DFT results

Calculations on the gas-phase dissociation InH3(NCMe)⁺ (in loosely held pieces) → InH2(NCMe) + H⁺ (NCMe: acetonitrile) with ωB97M-V//ωB97X-D3(BJ) (remark: not checked against measurements) yield an energy of dissociation at 0 K of 8.17 eV.

Calculations on a F-on-C substitution in zinc blende SiC (charge state +3) with r2SCAN + T-matrix (remark: not checked against measurements; the defect's scattering is probably a little low; a weak resonance can come from the cell's size; rough, as a distortion around the defect is nearly unstable) yield a frequency of resonant phonon scattering of 3.7 THz.

Calculations on Al/Co-terminated CoAl(110) with one Co atom 2.1 Å below the surface replaced by Ta with rev-vdW-DF2 (remark: this method missed its lab check on pure metals; reference state: run without spin, though it may be magnetic) yield an energy of the impurity at this site relative to the same kind of site 4.1 Å deep (negative means more stable here) of -1.50 eV.

Calculations on rutile TiO2 (P21/c film in (101) orientation, in-plane lattice locked to RhO2, ideal rutile coordinate system) with DFT (LDA) (remark: the same calculation in r2SCAN+rVV10 missed its lab check; r2SCAN+rVV10 missed a lab check of how strain shifts anatase's soft mode; undoped rutile TiO2 comes out much too soft) yield a wavenumber of the soft transverse optical phonon polarised along a of 128 cm^-1, a soft phonon frequency for polarization along b of 162 cm^-1, a soft TO mode frequency for E ∥ c of 128 cm^-1, a ratio of the soft-mode dielectric strength to the ionic permittivity along a of 0.82, a b-axis soft-mode contribution normalized to the b-axis ionic dielectric constant of 0.91 and a fraction of the c-axis ionic permittivity due to the soft mode of 0.32.

Calculations on the etch step *Hf + *OH + HI(g) → *Hf-I + H2O(g) (HI turning OH into H2O) on aminated m-HfO2(001) with 3.8 bridging NH2 and 3.8 bridging OH per nm² (surface unit cell of 1.06 nm²) with HSE06-D3(BJ)//r2SCAN+rVV10 (remark: not checked against measurements; the surface is metastable, as it has a lower form) yield a ΔE‡ relative to the adsorbed state of 0.09 eV and a transition-state energy vs. reactants at infinite separation of -0.32 eV.

With r2SCAN+rVV10, we obtain for a surface P atom (bonded to 3 In, and to Hf of the adsorbate; 0.3 Å below the adsorbate-free surface's top heavy atom) beside the adsorbed product of the step HfCl4 → HfCl3* + Cl* on clean InP(110) (adsorbed at an areal density of 0.68/nm²) (remark: the product may have lower forms) a shortest P–In bond length of 2.57 Å, a max. P-In bond distance of 2.68 Å and a r(P_surf–Hf_ads) of 2.48 Å.

With PBE0-D3(BJ), we obtain for the gas-phase reaction B(SiCl3)Cl2 → BCl2 + SiCl3 (remark: not checked against measurements) a ΔH_diss(298 K) of the bond of 348.2 kJ/mol and a reaction entropy at a temperature of 298 K and a pressure of 1 bar of 164 J/(mol K).

With ωB97X-D3(BJ), we obtain for gaseous CoF2(NH2)⁺ (sextet, cation of: amidodifluorocobalt) (remark: a ground state's spin is unsure) a zero-point energy of 0.775 eV, a lowest harmonic vibrational wavenumber of 92 cm^-1 and a maximum harmonic vibrational wavenumber of 3538 cm^-1.

Calculations on an O atom (bonded to 3 In and 1 Zn; 3.20 Å from the defect) at interstitial H (charge +1; as a hydroxyl; nearest metals In at 2.6 Å, In at 2.6 Å, In at 2.7 Å, In at 2.8 Å and In at 2.8 Å) in a-InZnO (In:Zn = 1:1) with DFT-r2SCAN (remark: not checked against measurements; a learned potential made the glass; includes a lasting rearrangement of the glass; without the cell's charged background, about 0.2 eV higher per unit of positive charge; with the core hole its sign may differ) yield an initial-state O 1s core-level shift (CLS) from the mean O binding energy in the defect-free film of -0.09 eV and an O 1s BE shift (initial state only, same atom, defective minus pristine) of -0.08 eV.

With LC-ωPBE-D3(BJ)/SMD//B3LYP-D4, we obtain for Si–N bond cleavage by HF together with H3O⁺ in the silicon nitride cluster model SiH(OH)2-NHSiH3 in aqueous solution (with 3 extra water molecules treated explicitly, 1 mol L⁻¹ preassembled etchant, via an associative pathway) (remark: this method missed its lab check; ωB97M-V's Si-N barriers are far below those from measured etch rates) a Gibbs energy of activation at 25 °C taken as the largest increase from the reactants or any preceding minimum of 29.8 kJ/mol and a log10 of the Eyring rate constant per bond (s⁻¹) at 25 °C and 1 M preassociated etchant of 7.6.

With DFT-r2SCAN, we obtain for N on O's site in amorphous In2O3 (at an O site originally bonded to In at 2.09 Å, In at 2.14 Å, In at 2.21 Å, In at 2.27 Å) (remark: a learned potential made the glass; not checked against measurements, and a related check on crystals missed; a single hole may be bound too weakly; one site in one model) an effective correlation energy U of -0.37 eV.

With transition-state theory with Eckart tunneling on ωB97M-V//ωB97X-D3(BJ), we obtain for the gas-phase insertion reaction of SiCl2 with MoOCl3 giving MoO(SiCl3)Cl2 (remark: this method missed its lab check on rates; in ωB97M-V at 300 °C it's limited by collisions, so only an upper bound; overstated, as the saddle lies below the reactants; may be far slower at low pressure) a log10 of the fraction of collisions leading to reaction at 100 °C (high-pressure limit) of 0.0, a log10 of the fraction of collisions leading to reaction at 200 °C (high-pressure limit) of 0.0, a log10 of the fraction of collisions leading to reaction at 300 °C (high-pressure limit) of 0.0 and a log10 of the fraction of collisions leading to reaction at 400 °C (high-pressure limit) of 0.0.

With DD-r2SCAN, we obtain for an Al-on-Mg substitution in rock salt MgO (minimum-energy configuration at every charge state) (remark: not checked against measurements) a one third of the trace of the isotropic elastic dipole tensor, Tr(P)/3, in the +1 charge state with the Fermi energy at the valence-band edge (positive if the defect expands the lattice) of -3.8 eV.

With LAK ΔSCF on r2SCAN geometries, we obtain for an O atom (neighbours Ga at 1.77 Å (which has 3 O), Ga at 1.80 Å (4 O); 2.88 Å from the defect) at an O vacancy holding two H (charge 0; as two H on metals; the missing O was bonded to 2 Ga and 2 Zn; nearest metals Ga at 1.9 Å, Zn at 2.3 Å, Zn at 2.7 Å, Zn at 3.0 Å and Ga at 3.0 Å) in a-GaZnO (Ga:Zn = 1:1) (remark: not checked against measurements; a learned potential made the glass) an O 1s XPS binding energy shift vs. the mean over O atoms in the defect-free film of -0.89 eV.

Calculations on an As-on-O substitution in beta-Ga2O3 [C2/m] (S = 1/2 center of charge +2 and roughly C1 symmetry, on the O site coordinated by 3 Ga at 1.91 Å on average) with r2SCAN on HSE06 geometries (remark: this charge is never the stable one) yield a net unpaired spin on all arsenic atoms combined of 0.54 electrons, a net unpaired spin on all gallium atoms combined of 0.10 electrons and a net unpaired spin on all oxygen atoms combined of 0.36 electrons.

With r2SCAN+rVV10, we obtain for a shorted capacitor of wurtzite Al0.67Sc0.33N (0001) between Al(111) electrodes (8 cation planes thick, ordered alloy with zigzag chains of the rarer cation, fcc Al strained to fit the film, abrupt single-domain model, with 2/3 N added for each outermost cation at its top interface, polarized toward the top interface) (remark: not checked against measurements; an electrode reconstructed) an out-of-plane polarisation at the film centre normalised to the bulk value of 101 %.

Calculations on SiF4_ad → SiF3_ad + F_ad on TiSi2(021) (C49 phase, Si termination, axes b > c > a) with optB88-vdW//rev-vdW-DF2 (remark: not checked against measurements) yield a reaction energy E_rxn, non-interacting separate adsorbates of -0.43 eV.

Calculations on a bilayer of WSSe (S-W-Se from the bottom) on MoSe2 in AbA AbA stacking (bottom-up stacking notation, uppercase anions, strained into a commensurate 1×1 cell) with HSE06-D3(BJ) on r2SCAN+rVV10 geometries (remark: not checked against measurements) yield an electrostatic potential of the top vacuum region relative to the bottom one of 724.0 mV.

With DFT-r2SCAN, we obtain for w-Al0.83Sc0.17N:Ga with Ga at 33.3% of cation sites (0 GPa, Al24Ga16Sc8N48 quasirandom supercell, single configuration) a static dielectric constant in the c-plane, strain-clamped of 9.27 and a low-frequency dielectric constant for E ∥ c, clamped cell of 11.14.

Calculations on the second transition state in the aqueous cleavage of the Si-N bond of SiF3-NHSiH3 (a cluster model of silicon nitride) by water (3 further explicit waters, in pure water, associative path; at this point: H transfer) with B3LYP-D4/C-PCM yield a d(Si–N) for the bond to the leaving group of 1.718 Å and a modulus of the imaginary frequency ω_i of 274 cm^-1.

With PBE0-D3(BJ)//ωB97X-D3(BJ), we obtain for the gas-phase dissociative ionization e⁻ + Si(OMe)3 → Si(OMe)2 + OCH3⁺ (rearranged) + 2 e⁻ (remark: not checked against measurements) a minimum energy thermochemically required for the reaction at 0 K of 10.13 eV.

With ωB97M-V//ωB97X-D3(BJ), we obtain for the gas-phase protolysis Ir(MeCp)(cod) + HI → Ir(cod)I + MeCpH (MeCpH: 1-methylcyclopentadiene, cod: 1,5-cyclooctadiene) an Eckart tunnelling factor κ at 100 °C for the highest TS of 1, an Eckart tunnelling factor κ at 200 °C for the highest TS of 1, an Eckart tunnelling factor κ at 300 °C for the highest TS of 1 and an Eckart tunnelling factor κ at 400 °C for the highest TS of 1.

With r2SCAN with spin–orbit coupling + Boltzmann transport with a constant mean free path, we obtain for SrPt2 [Fd-3m] (r2SCAN-optimized geometry) (remark: not checked against measurements) a [ρ(B) − ρ(0)]/ρ(0) (orbital, B ⊥ J, mean of three axes, Bλ = 100 T nm) of 1.1 %, a [ρ(B) − ρ(0)]/ρ(0) (orbital, B ⊥ J, mean of three axes, Bλ = 1000 T nm) of 50 %, a three-axis-averaged longitudinal orbital magnetoresistance at Bλ = 100 T·nm of 0.65 % and a three-axis-averaged longitudinal orbital magnetoresistance at Bλ = 1000 T·nm of 19 %.

Calculations on the aqueous equilibrium [VOF2(HF)(H2O)2]⁺ ⇌ [VOF3(H2O)2] + H⁺ with PBE0-D3(BJ)/SMD//B3LYP-D4 with no outer waters and a literature proton hydration energy (remark: the same calculation in ωB97M-V/SMD missed its lab check; the method's mean absolute error on like measurements is 4.1 log units) yield a dissociation constant (pKa, 25 °C) of -17.8.

Calculations on OSiO* dissociation to SiO* + O* at the (211) surface of iridium with harmonic transition-state theory on rev-vdW-DF2 (remark: this method missed its lab check on barriers) yield a base-10 logarithm of the forward reaction rate constant in s⁻¹ at 200 °C of -0.8, a base-10 logarithm of the forward reaction rate constant in s⁻¹ at 300 °C of 1.6, a base-10 logarithm of the forward reaction rate constant in s⁻¹ at 400 °C of 3.3 and a base-10 logarithm of the per-site reverse rate constant in s⁻¹ at 300 °C and unit coverages of -0.2.

With B3LYP-D4/C-PCM with 12 explicit outer waters, we obtain for aqueous [MgCl(OH)(H2O)4] (octahedral, singlet) a d_avg(Mg–Cl) of 2.587 Å, a mean bond length ⟨Mg–OH⟩ of 2.034 Å, a mean bond length ⟨Mg–O_w⟩ of 2.123 Å, a number of hydrogen bonds donated to outer-sphere water molecules of 7 and a total number of HBs accepted from the outer solvating waters of 6.

Calculations on an O vacancy with added S near the interface of amorphous SiO2 on amorphous InGaZnO4 (0.8 Å into the amorphous InGaZnO4 from interface 1) with DFT-HSE06 (remark: one site in one model; this method missed its lab check) yield a Fermi contact coupling of 33S at the atom carrying the most spin, charge state +1 of 44.2 MHz.

With DFT-r2SCAN, we obtain for an H atom (neighbours Zn at 1.67 Å (which has 4 O); nearest O at 2.22 and 2.55 Å) with the most spin in its sphere at interstitial H (charge 0; as H on metal; nearest metals Zn at 1.7 Å, Zn at 2.3 Å, Ga at 2.9 Å, Ga at 3.2 Å and Ga at 3.3 Å) in amorphous InGaZnO_x (In/Ga/Zn molar ratio 3/2/1) (remark: a learned potential made the glass; the structure isn't a minimum in HSE06; this form is never the stable one in HSE06) an A_iso(¹H) of 812 MHz, a smallest-magnitude eigenvalue of the ¹H hyperfine matrix of 809 MHz, a ¹H A-tensor principal value (middle by absolute value) of 812 MHz and a principal value of A(¹H) with the largest magnitude of 815 MHz.

Calculations on the reaction Hf* + 4 F* + PMe3(g) → Hf vacancy + HfF4(PMe3)(g) at a top Hf atom (originally bonded to 6 F) on (100) HfF4 (surface unit cell of 1.52 nm²) with r2SCAN+rVV10 (remark: not checked against measurements) yield an energy of the overall reaction per atom removed of 2.65 eV.

Calculations on an O atom (bonded to 1 In and 2 Ga; 3.06 Å from the defect) at an O vacancy holding one H (charge +1; as H on metal; the missing O was bonded to 1 In and 2 Ga; nearest metals Ga at 1.8 Å, Ga at 2.2 Å, In at 2.3 Å, In at 3.2 Å and Ga at 3.2 Å) in a-InGaO (In:Ga = 3:1) with LAK on r2SCAN geometries (remark: such values missed their lab check; a learned potential made the glass; the sign means little, as η is near 1) yield an electric quadrupole coupling constant C_Q of the O-17 nucleus of -4.08 MHz.

Calculations on a short-circuited Rh(111)/Hf0.5Zr0.5O2(001)/Rh(111) capacitor with a polar Pca2_1 film (8 cation planes in the ordered alloy film, lattice mismatch taken up by straining the fcc rhodium, sharp-interface monodomain model, polarization relative to the cubic fluorite parent) with HSE06 band edges on the r2SCAN+rVV10 line-up (remark: this method missed its lab check; the electrode is strained by up to 5.4%) yield an electron injection barrier at the electrode from which the polarization points away of 2.76 eV, a conduction-band offset from the electrode Fermi level (P toward the interface) of 3.01 eV, a hole Schottky barrier height with polarization pointing away from the interface of 3.02 eV and a p-type SBH (polarization into the interface) of 2.76 eV.

Calculations on an In atom (bonded to 5 O; to 6 O without the defect; 2.61 Å from the defect) at an O vacancy holding one H (charge -1; as H on metal; the missing O was bonded to 2 In, 1 Ga and 1 Zn; nearest metals Zn at 2.1 Å, Ga at 2.2 Å, In at 2.6 Å, Ga at 3.2 Å and In at 3.2 Å) in low-density amorphous structure of InGaZnO4 at 4.75 grams per cubic centimetre with HSE06 on r2SCAN geometries (remark: such values missed their lab check, which had only other elements; a learned potential made the glass; it may ionize in a larger cell; metals trap two of the electrons, and in HSE06 such forms are almost never as stable as charge +1; includes a lasting rearrangement of the glass) yield an indium-115 quadrupolar coupling C_Q of -364 MHz.